Calculated properties

According to r2SCAN meta-GGA, CaLa₄Zn₅ in No. 123 has a theoretical band-gap energy of 0.00 eV.
According to HSE06 hybrid DFT, the (100) surface of BaAuSn in Imm2 (7.4 Å film) has a theoretical band-gap energy of 0.00 eV.
According to HSEsol, InSbGeTe₄ in No. 160 has a theoretical band-gap energy of 0.41 eV.
According to HSE06 hybrid DFT, YSc₅Rh₃Pd₃ in No. 44 has a theoretical band-gap energy of 0.00 eV.
According to DFT-LDA, MgScGa in No. 189 has a theoretical band-gap energy of 0.00 eV.
At the sX-LDA level, the (001) face of TlO₄Br in No. 62 (3.8 Å thick film) shows a theoretical band-gap energy of 5.16 eV.
According to HSE06 hybrid DFT, the (112̄0) face of SrIrCuZn in No. 160 (4.3 Å thick film) has a theoretical band-gap energy of 0.00 eV.
At the HSE06 hybrid DFT level, the (010) surface of Ta2Mo2C3 in C2/m (6.2 Å film) shows a theoretical band-gap energy of 0.00 eV.